PBEsol predicts that randomly distributed Ti_Si substitutional defects in hexagonal pentatitanium trisilicide in P6_3/mcm, No. 193 (6.2 per 100 lattice sites, or 17% of the Si sites) has a shortest Si–Si distance of 2.75 Å, a smallest separation between any silicon atom and its nearest titanium neighbour of 2.50 Å and a shortest Ti–Ti distance of 2.47 Å.
PBEsol predicts that randomly placed Si vacancies in Cr3Si in Pm-3n (6.2 per 100 lattice sites, or 25% of the Si sites) has a shortest Si–Si distance of 3.74 Å, a smallest separation between any silicon atom and its nearest chromium neighbour of 2.44 Å and a shortest Cr–Cr distance of 2.09 Å.
PBEsol gives randomly placed Hf atoms on Si sites in Hf2Si in I4/mcm (6.2 per 100 lattice sites, or 19% of the Si sites) a shortest Si–Si distance of 2.50 Å, a smallest separation between any silicon atom and its nearest hafnium neighbour of 2.60 Å and a shortest Hf–Hf distance of 2.74 Å.
PBEsol predicts that Si lattice sites left vacant at random in cubic ruthenium monosilicide in Pm-3m, No. 221 (2.8 per 100 lattice sites, or 6% of the Si sites) has a shortest Si–Si distance of 2.82 Å, a smallest separation between any silicon atom and its nearest ruthenium neighbour of 2.39 Å and a shortest Ru–Ru distance of 2.84 Å.
PBEsol gives disorder due to antisite defects in hexagonal palladium silicide in P-62m, No. 189 (long-range order parameter 0.76, where 1 is ordered and 0 random) (remark: the lattice partly rebuilt itself on relaxing; a cell changed shape, which a film might not allow; not fully relaxed) a shortest Si–Si distance of 2.34 Å, a smallest separation between any silicon atom and its nearest palladium neighbour of 2.23 Å and a shortest Pd–Pd distance of 2.56 Å.
PBEsol predicts that randomly distributed Si_Ta substitutional defects in cubic tantalum monocarbide in Fm-3m, No. 225 (12.0 per 100 lattice sites, or 24% of the Ta sites) has a shortest Si–Si distance of 2.85 Å, a smallest separation between any silicon atom and its nearest tantalum neighbour of 2.89 Å, a smallest separation between any silicon atom and its nearest carbon neighbour of 1.97 Å, a shortest Ta–Ta distance of 2.99 Å, a smallest separation between any tantalum atom and its nearest carbon neighbour of 2.13 Å and a shortest C–C distance of 2.75 Å.
PBEsol gives a-Zr2Si (melt-quenched) (remark: a learned potential made the glass) a shortest Si–Si distance of 2.32 Å, a min. Si-to-Zr NN distance of 2.52 Å and a shortest Zr–Zr distance of 2.68 Å.
PBEsol gives antisite disorder in TiSi in Pnma (long-range order parameter 0.90, where 1 is ordered and 0 random) a shortest Si–Si distance of 2.27 Å, a smallest separation between any silicon atom and its nearest titanium neighbour of 2.40 Å and a shortest Ti–Ti distance of 2.42 Å.
PBEsol gives disorder due to antisite defects in cubic trimolybdenum silicide in Pm-3n, No. 223 (long-range order parameter 0.50, where 1 is ordered and 0 random) a shortest Si–Si distance of 2.36 Å, a smallest separation between any silicon atom and its nearest molybdenum neighbour of 2.37 Å and a shortest Mo–Mo distance of 2.39 Å.
PBEsol gives disorder due to antisite defects in orthorhombic Rh2Si in Pnma, No. 62 (long-range order parameter 0.74, where 1 is ordered and 0 random) (remark: the perfect host distorts too) a shortest Si–Si distance of 2.41 Å, a smallest separation between any silicon atom and its nearest rhodium neighbour of 2.24 Å and a shortest Rh–Rh distance of 2.47 Å.
PBEsol predicts that randomly distributed Si_W substitutional defects in hexagonal tungsten carbide in P-6m2, No. 187 (5.9 per 100 lattice sites, or 12% of the W sites) (remark: some light atoms bonded to each other) has a shortest Si–Si distance of 2.80 Å, a smallest separation between any silicon atom and its nearest tungsten neighbour of 2.56 Å, a smallest separation between any silicon atom and its nearest carbon neighbour of 1.91 Å, a shortest W–W distance of 2.78 Å, a smallest separation between any tungsten atom and its nearest carbon neighbour of 2.05 Å and a shortest C–C distance of 1.48 Å.
PBEsol predicts that Si lattice sites left vacant at random in orthorhombic nickel monosilicide in Pnma, No. 62 (12.0 per 100 lattice sites, or 24% of the Si sites) (remark: the lattice partly rebuilt itself on relaxing; a cell changed shape, which a film might not allow) has a shortest Si–Si distance of 2.34 Å, a smallest separation between any silicon atom and its nearest nickel neighbour of 2.15 Å and a shortest Ni–Ni distance of 2.33 Å.
PBEsol gives antisite disorder in ZrSi in Cmcm (long-range order parameter 0.75, where 1 is ordered and 0 random) (remark: the lattice partly rebuilt itself on relaxing; a cell changed shape, which a film might not allow) a shortest Si–Si distance of 2.25 Å, a smallest separation between any silicon atom and its nearest zirconium neighbour of 2.47 Å and a shortest Zr–Zr distance of 2.56 Å.
PBEsol predicts that randomly placed Ni vacancies in Ni3Si in Pm-3m (5.8 per 100 lattice sites, or 8% of the Ni sites) has a shortest Si–Si distance of 3.29 Å, a smallest separation between any silicon atom and its nearest nickel neighbour of 2.26 Å and a shortest Ni–Ni distance of 2.37 Å.
PBEsol gives randomly placed Si atoms on Ti sites in TiN in Fm-3m (5.8 per 100 lattice sites, or 12% of the Ti sites) a shortest Si–Si distance of 2.75 Å, a smallest separation between any silicon atom and its nearest titanium neighbour of 2.85 Å, a smallest separation between any silicon atom and its nearest nitrogen neighbour of 1.82 Å, a shortest Ti–Ti distance of 2.81 Å, a smallest separation between any titanium atom and its nearest nitrogen neighbour of 2.01 Å and a shortest N–N distance of 2.55 Å.